DFT results

CuClI (space group P-1, no. 2) by PBEsol => elastic-constant Debye temperature T_D 151.9 K
Y6GaTe5 (space group C2/m, no. 12) by PBEsol => elastic-constant Debye temperature T_D 256.9 K
MgCdPbHgSe4 (space group I-4, no. 82) by PBEsol => elastic-constant Debye temperature T_D 98.83 K, orientationally averaged effective hole mass (harmonic average) 0.892 mₑ
Ga2Al2N3P (space group R3m, no. 160) by PBEsol => elastic-constant Debye temperature T_D 549.5 K
Rh2Pt (space group Pnma, no. 62) by PBEsol => elastic-constant Debye temperature T_D 419.1 K
Fe5Ag2Pt2Ni (space group Pmm2, no. 25) by PET-OMat-S (machine-learned potential) => elastic-constant Debye temperature T_D 375.9 K
NbPt6Ni2 (space group C2/m, no. 12) by PBEsol => elastic-constant Debye temperature T_D 322.4 K
CaPdAg (space group Imma) by r²SCAN => elastic-constant Debye temperature T_D 266.7 K